Simulation summary

| Crystal | Space group | Theory | Longitudinal sound speed in the polycrystalline material [km s⁻¹] | Transverse wave speed cT in a polycrystalline solid [km s⁻¹] | Debye temperature from elastic constants [K] |
|---|---|---|---|---|---|
| Ba2CdSeO6 | Fm-3m | PET-OMAD-S (machine-learned potential) | 5.556 | 3.041 | 423.7 |